First-principles data

## Al(C₂H₅)₂(acac) on Al-terminated Ni₂Al₃(10-11), acac: acetylacetonate
RPBE//rev-vdW-DF2 results
remark: the same calculation in rev-vdW-DF2 missed its lab check
adsorption energy (negative values indicate binding): -0.80 eV
energy of formation from Al(s), CH₄(g), H₂O(g) and H₂(g): 6.92 eV

## decomposition of Al(C₂H₅)₃* to Al(C₂H₅)₂* + C₂H₅* on CH₂CHCH₂-covered Al/Co-terminated CoAl(110) at 2.2 CH₂CHCH₂/nm², slab area 0.91 × 10⁻¹⁴ cm² per cell
harmonic transition-state theory on RPBE//rev-vdW-DF2 results
remark: an adsorbed state may be short-lived; no saddle, as the path falls straight to the products; may be too fast, as any rise to the separated fragments isn't counted; the reactant is unbound in this method, so this means little
log10 k_fwd (s⁻¹) at 200 °C: 6.4
log10 k_fwd (s⁻¹) at 300 °C: 7.2
log10 k_fwd (s⁻¹) at 400 °C: 7.8

## ZrSi2 in Cmcm, interstitial Ru
r2SCAN meta-GGA results
remark: not checked against measurements
solution energy of Ru relative to bulk Ru: -1.02 eV

## solid Os(C20H28) (C20H28 has SMILES CC(C)(C)C([c-]1cccc1)C([c-]1cccc1)C(C)(C)C), molecular crystal, space group Pbca, 8 formula units per primitive cell, hypothetical packing copied from the Ru analogue
rev-vdW-DF2 results
average Os–C bond length: 2.181 Å
shortest intermolecular d(H···H): 2.14 Å
shortest intermolecular C···H distance: 2.78 Å
shortest intermolecular d(C···C): 3.62 Å
shortest intermolecular Os···C distance: 3.95 Å

## wet-etch step in which aqueous OH⁻ and N(CH₃)₄⁺ together break the Si-Ge bond of the SiGe model SiH(OH)₂-GeH₃, associative reaction path, 1 M etchant as a preformed complex, 3 added explicit waters
r²SCAN-D4/SMD//B3LYP-D4 results
remark: this method missed its lab check; in ωB97M-V/SMD it lies below a neighboring minimum, so is no barrier from that side
G_rel(TS2) at 25 °C (Si–Ge bond rupture, isolated reactants = 0): -5.2 kJ mol⁻¹

## PbZrO3 in Pbam, W on Pb's site, on the 4h site with 8 O neighbours at a mean 2.73 Å
HSE06 hybrid DFT results
remark: this charge state isn't settled
W–O nearest-neighbour bond length for charge +4: 1.83 Å
Δr(W) from the lattice site, q = +4: 0.51 Å
W–O nearest-neighbour bond length for charge +2: 2.01 Å
Δr(W) from the lattice site, q = +2: 0.74 Å
W–O nearest-neighbour bond length for charge -1: 2.04 Å
Δr(W) from the lattice site, q = -1: 1.32 Å

## SiH₂Cl₂(ads) → SiH₂Cl(ads) + Cl(ads) on Si-terminated NbSi₂(10-12), N(CH₃)₂-precovered at 3.9 nm⁻², slab area 1.53 × 10⁻¹⁴ cm² per cell
harmonic transition-state theory on rev-vdW-DF2 results
remark: this method missed its lab check on clean surfaces' barriers; an adsorbed state may be short-lived; it may split as it lands; the barrier may be far too high, as the path may not begin at the reactant's lowest pose; the layer rearranges into a higher form than its reference, and a lower one may exist; getting through the layer probably has a higher barrier; the saddle is mainly another motion than the bond's breaking; further bonds break past the saddle
log10 k_fwd (s⁻¹) at 200 °C: 8.0
log10 k_fwd (s⁻¹) at 300 °C: 8.7
log10 k_fwd (s⁻¹) at 400 °C: 9.1

## hydroxylated (001) face of anatase-phase TiO₂ bearing 4.7 terminal OH groups per square nanometer, surface O atom (bonded to 2 Ti, and to Si of the adsorbate; 0.9 Å below the adsorbate-free surface's top heavy atom) beside intact adsorbed Si(nPr)(OMe)3, adsorbed at an areal density of 0.78/nm²
r²SCAN ΔSCF on r²SCAN+rVV10 geometries results
remark: its lab check passed, but had no case like this; the real surface's full reconstruction is left out
O 1s core-level binding energy (CLBE, from the surface's pre-adsorption vacuum level, aligned to one measured peak): 536.42 eV
ΔEB(O 1s) relative to the substrate line: 0.77 eV
initial-state part of BE(O 1s) − BE(substrate O 1s): 0.00 eV
O 1s core-level shift from the substrate line (final-state part only): 0.77 eV